Calculated properties

initially clean Si(100)-p(2×2) (asymmetric dimers) with 13.5 F/nm² added, recoil ejection of F from the surface, PKA: outermost F with 1 F–Si bond to the surface, direction: outward normal, cell: 1.18 nm², temperature: 0 K by r2SCAN (remark: Bader's method divides the host's own bonds unreliably) → avg. Bader charge (bonded Si neighbors, pre-kick) 0.98 e